First-principles data

Calculations on H added to a threefold-coordinated C atom (bonded to three Si) near the interface of SiO$_2$ with the polar surfaces of 4H-SiC (model 2) (depth 1.0 Å in the 4H-SiC, SiO$_2$ on C-face (000$\bar{1}$), interface 2) with r2SCAN (remark: one site in one model; a lower structure may be missing; the same calculation in HSE06 missed its lab check) yield a binding energy (positive if bound) relative to interstitial H 7.2 Å into the 4H-SiC (Fermi level at the VBM of 4H-SiC) of 2.95 eV, a binding energy (positive if bound) relative to interstitial H 7.2 Å into the 4H-SiC (Fermi level at mid-gap of 4H-SiC) of 4.17 eV and a binding energy (positive if bound) relative to interstitial H 7.2 Å into the 4H-SiC (Fermi level at the CBM of 4H-SiC) of 1.88 eV.